DFT results

When TiRhBi in F-43m is calculated with r²SCAN, the compression modulus is 138 GPa.

We ran r²SCAN on the Sr-In-Sn compound Sr3In2Sn in Cmmm and found that its compression modulus is 32 GPa.

We ran r²SCAN on C3MgS6Ta6 in C2/m and found that its compression modulus is 107 GPa.

We ran r²SCAN+rVV10 on Sr2MgAs2 in Cmc21 and found that its compression modulus is 44 GPa.